DFT results

Calculations on the initial uptake of (cyclopentadienyl)tris(dimethylamido)hafnium after the inhibitor isopropanol (100 Pa; a layer with a one-molecule gap in each cell wherever it stays) on bare W(110) vs. a-SiO2 (4.1 OH/nm²) (gas-phase precursor at a pressure of 10 Pa) with transition-state theory on r2SCAN+rVV10 (no better than guessing on published processes) (remark: this method missed its lab check on sticking probabilities; first steps on ideal surfaces, not a film's selectivity; one patch of a glass that a learned potential made; the slab has a lower form; this approach missed its lab check on selectivity; uptake on SiO2 is rough; uptake on W(110) is rough) yield a log10 of the uptake rate on W(110) over that on SiO2 (150 °C) of -12.6, a log10 of the uptake rate on W(110) over that on SiO2 (250 °C) of -12.3 and a log10 of the uptake rate on W(110) over that on SiO2 (350 °C) of -12.1.